The substitutional Al-F pair (both on Cu sites) in copper in Fm-3m, cubic (108-atom host supercell) was studied in r²SCAN, where its Al–F separation in the most stable configuration found equals 1.80 angstrom.

the aqueous cleavage of the Si-Si bond of Si(SiH3)F2-SiH3 (a cluster model of silicon) by HF2⁻ (3 further explicit waters, etchant at 1 mol/L, associative path) was studied in LC-ωPBE-D3(BJ)/SMD//B3LYP-D4 (remark: this method missed its lab check), where its ΔG of the reactant complex vs. separated reactants (25 °C) equals 22.4 kJ/mol, its Gibbs energy change from the separated reactants to the first intermediate (adduct) at 25 °C equals 5.2 kJ/mol, its ΔG‡ of TS2 (Si–F bond making with H transfer, 25 °C) measured from the separated reactants equals 42.7 kJ/mol, its ΔG(separated reactants → adduct Int2) at 25 °C equals 36.4 kJ/mol, its Gibbs energy of the third transition state relative to the separated reactants (Si-Si breaks, 25 °C) equals 84.2 kJ/mol and its ΔG(INT3) vs. separated reactants (bond broken, new group on the center, 25 °C) equals 50.1 kJ/mol.

Within r²SCAN, an O atom (bonded to 1 In, 1 Ga and 2 Zn; 3.59 Å from the defect) at an O vacancy (charge +2; the missing O was bonded to 1 In and 3 Zn; nearest metals Zn at 2.0 Å, Zn at 2.1 Å, In at 2.3 Å, Zn at 2.6 Å and In at 3.2 Å) in amorphous InGaZnO4 (a-InGaZnO4) (remark: not checked against measurements; a learned potential made the glass; without the cell's charged background, about 0.2 eV higher per unit of positive charge; with the core hole its sign may differ) is found to have an initial-state O 1s binding energy relative to the average for oxygen in the defect-free film of 0.23 eV and an initial-state O 1s core-level binding energy shift relative to the same atom in the defect-free structure of 0.11 eV.

Within PBEsol, monoclinic (P21/c) Hf0.5Zr0.5O2 with Zn on 3.12% of the cation sites and compensating vacancies on 1.56% of the O sites (clamped to the polar phase's (111) plane at -2% biaxial strain, in its own lowest orientation, one quasi-random Zr16Hf15ZnO63 cell) (remark: not checked against measurements; the monoclinic phase is strongly distorted) is found to have a mean static dielectric constant at fixed strain of 22.6, an εzz(0) at fixed strain, z along the film normal, long axis ≈55° and twofold axis ≈55° from z, z within its acute angle of 21.4, an orientationally averaged ε∞ of 5.10, a lowest principal low-frequency permittivity at constant strain, electronic plus ionic of 17.1, an intermediate principal static κ at fixed strain of 21.8 and a maximum principal value of the clamped static dielectric tensor (constant strain) of 28.8.

polar orthorhombic (Pca21) Hf0.5Zr0.5O2 with Al on 12.5% of the cation sites and Ta on 12.5% of the cation sites (stress-free, one quasi-random Hf12Zr12Al4Ta4O64 cell, single domain, axis 1 the long one and 3 along the polarization as counted from fluorite) was studied in LDA (remark: not checked against measurements; functionals disagree widely), where its d33,f piezo coefficient of a clamped thin film (c-axis direction) equals -3.88 pm/V.

gaseous OsBr (name: osmium monobromide) was studied in ωB97M-V//ωB97X-D3(BJ), where its electronic energy of the sextet state with respect to the quartet state equals 0.26 eV.

Within r²SCAN, Zr substituting for Al at the unstable stacking fault for [001] slip on the (110) plane of ruthenium aluminide in Pm-3m, cubic (remark: this method probably overstates the magnetism) is found to have a μ(Zr) at the nearest site to the fault plane of 0.02 μB and a magnetic moment of Zr far from the fault of 0.00 μB.

A V_O-Mg_Hf pair in m-hafnium dioxide (charge -1, spin 1/2, on the O site with 3 Hf at a mean 2.08 Å, about C1 symmetry, nucleus: O with 3 Hf at 2.05 to 2.11 Å, 2.11 Å from the atom with the most spin) was studied in HSE06, where its ¹⁷O Fermi contact term equals -6.89 MHz, its anisotropic ¹⁷O hyperfine coupling constant b (A∥ = a + 2b) equals -3.56 MHz, its nuclear quadrupole coupling constant of ¹⁷O equals -1.23 MHz, its EFG asymmetry (Vxx − Vyy)/Vzz equals 0.86, its site spin magnetisation (Voronoi-cell integration) equals 0.056 electrons and its Ns↑ − Ns↓ in the atom's PAW sphere equals 0.001 electrons.

Within r2SCAN+rVV10, one W adatom on unsupported monolayer 1H-MoS2 with both S sites of one vertical column occupied by O (in its adsorbed configuration) is found to have a W magnetic moment (Hirshfeld) of 0.00 μB and a spin moment of the whole cell (N↑ − N↓) of 0 μB.

Within scalar-relativistic r2SCAN, an isolated pair of neutral Bi atoms (lowest electronic state found, relative to the separate atoms) (remark: not checked against measurements) is found to have a two-body interaction energy at 0.45 Å separation of 8768.0 eV, a two-body interaction energy at 0.5 Å separation of 6187.0 eV, a two-body interaction energy at 0.6 Å separation of 3353.7 eV, a two-body interaction energy at 0.7 Å separation of 1951.8 eV, a two-body interaction energy at 0.8 Å separation of 1183.0 eV and a two-body interaction energy at 0.9 Å separation of 739.1 eV.

the aqueous half-reaction [Cu(C3H2O4)2(H2O)]²⁻ + e⁻ ⇌ [Cu(C3H2O4)2(H2O)]³⁻ (ligand, in any protonation state: malonate) was studied in LC-ωPBE-D3(BJ)/SMD//B3LYP-D4 with no outer waters and a literature proton hydration energy (remark: the same calculation in ωB97M-V/SMD missed its lab check; the method's mean absolute error on like measurements is 0.44 V), where its standard potential E° vs. SHE equals -0.50 V.

the first transition state in the aqueous cleavage of the B-N bond of B(OH)2-NHBH2 (a cluster model of boron nitride) by HF with H3O⁺ (3 further explicit waters, etchant at 1 mol/L, its parts already together, associative path; at this point: B-F forms and H transfer) was studied in ωB97M-V/SMD//B3LYP-D4, where its B–N(leaving group) Wiberg bond index equals 0.87, its partial charge on the central B from IAO population analysis equals 0.90 e, its net atomic charge of the leaving N from IAO population analysis equals -0.82 e and its forming-bond B–F Wiberg index equals 0.31.

Within r2SCAN+rVV10, HCHO adsorbed on Si(100)-(2×1) with one OH and one H per dimer, all OH on the same side of the row (coverage 0.85 per nm², reacted: its O on 1 Si, its C on 1 Si, inserted into a surface bond, and in the surface 1 Si-Si bond opened) (remark: not checked against measurements; other products may be lower) is found to have a reactive adsorption energy from the gas (negative if exothermic) of -2.08 eV.

Within harmonic transition-state theory on optB88-vdW//rev-vdW-DF2, the decomposition of adsorbed Al(Me-amd)(C2H5)2 to surface-bound Al(Me-amd)(C2H5) and C2H5 fragments over Al/Rh-terminated RhAl(110) (Me-amd: N,N'-dimethylacetamidinate) (remark: the same calculation in rev-vdW-DF2 missed its lab check on barriers) is found to have a log10(k1/s⁻¹), forward step, T = 200 °C of 11.0, a log10(k1/s⁻¹), forward step, T = 300 °C of 11.4, a log10(k1/s⁻¹), forward step, T = 400 °C of 11.7, a log10 of the backward rate constant in site⁻¹ s⁻¹ at 300 °C and unit coverages of 7.0 and a log10 γ at 300 °C, γ = reaction probability per gas-surface collision of 0.0.

Within HSE06 on r2SCAN+rVV10 geometries, a 5-layer stack of BN in Ab Bc Ca Ab Ca stacking (atomic planes listed from the bottom, A/B/C for anions and a/b/c for cations) (remark: not checked against measurements) is found to have a ⟨φ⟩_2 − ⟨φ⟩_1 (layer averages of the electrostatic potential at the atoms, numbered from the lowest layer) of 133.5 mV, a ⟨φ⟩_3 − ⟨φ⟩_2 (layer averages of the electrostatic potential at the atoms, numbered from the lowest layer) of 119.0 mV, a ⟨φ⟩_4 − ⟨φ⟩_3 (layer averages of the electrostatic potential at the atoms, numbered from the lowest layer) of 112.6 mV and a ⟨φ⟩_5 − ⟨φ⟩_4 (layer averages of the electrostatic potential at the atoms, numbered from the lowest layer) of -128.9 mV.

Within r2SCAN+rVV10, F_O at the 90° head-to-tail (101) DW in tetragonal PbTiO3 (q = +1, defect at (x, y, z) = (0, 0.5, 0.5) in the nonpolar parent cell, 1 defect/89 Å² of DW) (remark: not checked against measurements; a lower bound) is found to have a clean-wall barrier for an equal wall area of 0.043 eV.

hydrogen adatom on the (111) surface of rhodium was studied in RPBE//rev-vdW-DF2 (remark: the same calculation in rev-vdW-DF2 missed its lab check), where its formation energy relative to H2(g) equals -0.37 eV.

Within B2GP-PLYP-D3(BJ)//ωB97X-D3(BJ), the gas-phase dissociative electron attachment e⁻ + SnCl2(OMe2) → SnCl(OMe2)⁻ (as loosely held pieces) + Cl (remark: not checked against measurements) is found to have a thermochemical threshold Eth(0 K) of 3.15 eV.

Within RPBE on r2SCAN geometries, Ag incorporated on the N sublattice in Ta2N in P-31m, No. 162 (most favorable crystallographically distinct site) (remark: not checked against measurements) is found to have a defect formation energy of dissolved Ag, chemical potentials set by bulk Ag and N2 of 8.74 eV.

Within LAK + Landauer transport, the hcp Ru(0001) / L12 Al3Zr(111) junction (bottom layer named first, 13:3 surface-cell coincidence, residual strain ≤ 1.3%, close-packed rows at 16° to those of the preceding crystal) (remark: the same calculation in r2SCAN missed its lab check on sharp joins of pure metals; an idealized interface) is found to have a specific resistance of 1.75 fΩ m², a mean probability of electron backscattering into the lower Ru for incidence from that side of 77.9 %, a mean backscattering probability for electrons from the upper Al3Zr of 51.7 % and an area-normalized Landauer conductance of 0.3704 ×10¹⁵ S/m².

the gas-phase dissociative ionization e⁻ + W(NtBu)(NMe2) → W(NtBu) + NMe2⁺ + 2 e⁻ was studied in ωB97M-V//ωB97X-D3(BJ) (remark: not checked against measurements; a ground state's spin is unsure; the ion is taken intact, though it has a lower isomer), where its thermochemical threshold Eth(0 K) equals 12.17 eV.

Within r2SCAN ΔSCF on r2SCAN+rVV10 geometries, a surface Zr atom (bonded to 6 O, and to Cl of the adsorbate; 1.4 Å below the adsorbate-free surface's top heavy atom; one of 4 alike) beside the adsorbed product of the step HfCl3* → HfCl2* + Cl* (earlier: HfCl4 dissociates at its bond to Cl) on clean (-111)-oriented monoclinic ZrO2 surface (θ = 0.75 nm⁻²) (remark: its lab check passed, but had no case like this; the product may have lower forms; less sure for a transition metal in a compound) is found to have a binding energy offset of the zirconium 3d5/2 photoemission peak from the substrate's own peak of 0.18 eV, an initial-state contribution to the substrate-referenced zirconium 3d5/2 binding-energy shift of 0.17 eV and a final-state component of the Zr 3d5/2 CLS (referenced to the substrate line) of 0.01 eV.

Pt2CuAl in P4/mmm was studied in RPBE + Boltzmann transport with electron-phonon scattering (remark: the same calculation in r2SCAN missed its lab check), where its electron-phonon resistivity at 295 K along [100] equals 14.3 μΩ cm, its phonon-limited electrical resistivity along c at 295 K equals 10.2 μΩ cm, its electron-phonon resistivity ρe-ph at 295 K (inverse of the orientationally averaged conductivity) equals 12.6 μΩ cm and its EMFP at 295 K (ρλ product / phonon-limited resistivity) equals 17.1 nm.

A Cl atom (in Cl4Si2; bonded to Si; one of 2 alike) of reacted Si2Cl6 (split into Cl4Si2 (on O and Ru) and 2 × Cl (on Ru)) on Ru(0001), with a quarter layer of O in hcp hollows (2×2) (coverage 0.99 per nm²) was studied in RPBE ΔSCF on r2SCAN+rVV10 geometries (remark: not checked against measurements; other products may be lower), where its Cl 2p3/2 CLS vs. Si-bonded Cl in gas-phase Si2Cl6 (WF of the adsorbate-free surface added) equals -2.56 eV.